Calculated properties

Within LDA, Au4Se4Br3Cl [#1] (remark: doubtful: it includes the strain energy of another functional's geometry) is found to have an alloy formation enthalpy from the P-1 parent compounds AuSeCl and AuSeBr of 0.934 meV atom⁻¹.